Calculated properties

Q: What does r2SCAN give for Nb diffusion along the bcc-Mo Σ13 (431)[-111] symmetrical tilt grain boundary (remark: this method missed its lab check)?
A: The E_m(Nb_Mo–V_Mo) along [-111] is 1.62 eV, the E_m(Nb_Mo–V_Mo) along [2-57] is 1.89 eV, the E_m(Nb_i) along [-111], interstitial or interstitialcy is 1.67 eV and the E_m(Nb_i) along [2-57], interstitial or interstitialcy is 1.67 eV.